## zinc-blende cadmium selenide [F4̄3m], (110) face, 10.9 Å slab
GGA-PBE results
ionization potential: 5.67 eV
experimental value: CdSe (wurtzite, P63mc): ionisation energy = 6.62 eV ((110) face, photothreshold)

## silicon-III, (110) face, slab thickness 7.1 Å, H-passivated
GGA-PBEsol results
ionization potential: 4.67 eV

## SnPtSe4 [P2/m], sheet, 2 layers
r2SCAN+SOC results
ionization potential: 5.70 eV

## ordered InSe₀.₅S₀.₅ [R3m], 2D sheet, 1 layer thick
r2SCAN+D3(BJ) results
remark: doubtful
ionization potential: 6.40 eV

## disilicon dinitride oxide [Cmc2₁], (010) face, 5.5 Å slab
r2SCAN+D3(BJ) results
ionization potential: 6.56 eV

## ordered In₀.₅Al₀.₅N [P3m1], (112̄0) face, 8.3 Å slab
GGA-PBE results
ionization potential: 5.31 eV

## YScInN₃ (yttrium scandium indium nitride), (010)-oriented film, with a thickness of about 7 Å, orientation given in the ordered crystal's own axes
r²SCAN results
ionization potential: 3.99 eV

## zinc metastannate [C2/m], (100) face, 19.0 Å slab
GGA-PBE results
ionization potential: 6.09 eV

## AlGa₂N₃ (aluminum gallium nitride) [Imm2], (100) face, 7.9 Å slab
HSE06@PBE results
ionization potential: 6.48 eV

## ordered Ge₀.₇₅Si₀.₂₅ [P4̄m2], (100) face, slab thickness 9.9 Å, H-passivated
HSE03 results
ionization potential: 4.74 eV

## lanthanum aluminate [I4/mcm], (100) face, 8.1 Å slab
GGA-PBE results
ionization potential: 6.07 eV

## 2H-WSSe [P6₃mc], 2D sheet, thickness of 2 layers
rev-vdW-DF2 results
remark: doubtful
ionization potential: 5.92 eV

## ferroelectric LiNbO3 [R3c], (11-20) surface, 5.2 Å film
GGA-PBE results
ionization potential: 6.74 eV

## Ge3SSeTe [P3m1], (11-20) surface, 5.9 Å film
HSE results
ionization potential: 4.87 eV

## tetragonal rutile tin dioxide, (100) face, 4.8 Å slab
GGA-PBEsol results
ionization potential: 8.07 eV
experimental value: SnO2 (P42/mnm): ionisation energy = 7.9 eV

## InAlAsSb [P3m1], (11-20) surface, 6.5 Å film
GGA-PBE results
ionization potential: 5.08 eV

## ordered Ga₀.₅Al₀.₅P, (112̄0)-oriented film, ~8 Å thick ({110} of the parent cubic lattice)
vdW-DF results
ionization potential: 5.63 eV

## reidite (zirconium silicate), (101) face, 12.9 Å slab
GGA-PBEsol results
ionization potential: 5.88 eV

## ordered SnS₁.₅Se₀.₅ [Cm], 2D sheet, thickness of 2 layers
PBE+D3 results
remark: doubtful
ionization potential: 6.12 eV

## 3R-molybdenum diselenide, 2D sheet, 1 layer thick
vdW-DF-C09 results
ionization potential: 5.60 eV

## ordered PbSe₀.₅Te₀.₅ [R3̄m], (112̄0) face, 8.9 Å slab
GGA-PBE results
ionization potential: 4.70 eV

## ZrGe₂SiO₈ [Cmmm], (100) face, 9.3 Å slab
GGA-PBE results
ionization potential: 6.83 eV

## Al₂GaAs₃ (aluminum gallium arsenide) [Imm2], (010) face, 12.2 Å slab
SCAN results
ionization potential: 5.39 eV

## ordered ZnS₀.₈Se₀.₂ [Imm2], (100) face, 3.8 Å slab
r²SCAN results
ionization potential: 6.28 eV